DFT results

compound  space group  system  functional  remark  maximum zone-center phonon frequency (no LO-TO splitting) [1/cm]
tetragonal Sc-Co compound Sc2Co  I4/mcm, no. 140  -  PET-OMat-S (machine-learned potential)  without LO-TO splitting  221
tetragonal ordered Sn0.5Ge0.5O  P4mm, no. 99  -3% equibiaxial strain in (001)  DFT-LDA  without LO-TO splitting  544